First-principles data

Within LDA, NbTa2N3 (#190) is found to have a mean density of states in a window of roughly ±0.4 eV centred on EF of 0.123 states/eV per atom.

Within r2SCAN, a neutral Al-site vacancy (V_Al) (site 2 of 3) in Al6WNb (#65) (supercell of 32 atoms) is found to have a mean density of states in a window of roughly ±0.4 eV centred on EF of 0.138 states/eV per atom.

Within SCAN, a neutral Sn vacancy (site 2 of 3) in GeSiCSn (P3m1) (36-atom cell) is found to have a mean density of states in a window of roughly ±0.4 eV centred on EF of 0.121 states/eV per atom.

yttrium tetraboride (YB4) (#127) was studied in LDA, where its mean density of states in a window of roughly ±0.4 eV centred on EF equals 0.108 states/eV per atom.